GGA-PBEsol gives Pt on Rh's site at the 1/2⟨110⟩ edge dislocation in Rh (Fm-3m) (Burgers vector 1/2⟨110⟩, line along ⟨112⟩, glide plane (111), one defect per 9.3 Å of line) a shortest interatomic distance to Pt at the core of 2.61 Å, a Löwdin atomic charge of Pt at the dislocation core of 0.26 e, a distance of the lowest-energy site from the dislocation core centre of 4.4 Å and an excess Voronoi volume of its most stable site in the clean dislocation core of 7.6 %.